Simulation summary

At the HSE06-D3(BJ)//r2SCAN+rVV10 level, the etch step (*O)(*Si)(*SiH)SiF + HF(g) → (*O)(*Si)SiF2 + *SiH2 (HF breaking the Si-Si dimer bond; O inserted in one of its back bonds) on Si(100)-(2×1):H with one H on each dimer atom (1.18 nm² supercell) (remark: r2SCAN+rVV10 missed its lab check on barriers) shows an activation barrier (from the adsorbed state) of 1.59 eV, a transition-state energy (relative to the separated reactants) of 1.27 eV and a reverse barrier of 3.01 eV. According to HSE06-D3(BJ)//r2SCAN+rVV10 with a CCSD(T) cluster correction, the etch step (*O)3SiF + SF4(g) → (*O)2SiF2 + *OSF3 (SF4 breaking the Si-O back bond) on α-cristobalite SiO2(101) with 4.9 single silanols per nm² (1.63 nm² cell) (remark: r2SCAN+rVV10 missed its lab check on barriers) has an activation barrier (from the adsorbed state) of 1.42 eV, a transition-state energy (relative to the separated reactants) of 0.90 eV and a reverse barrier of 0.34 eV.